DFT results

When In segregated at the Σ5 (310)[001] symmetric tilt grain boundary in bcc Mo (solute on the most highly compressed Mo site, 0.78 nm² of boundary per solute atom) is calculated with r2SCAN (remark: this method missed its lab check), the segregation energy ΔE_seg from a bulk Mo substitutional site (negative if bound) is 0.07 eV.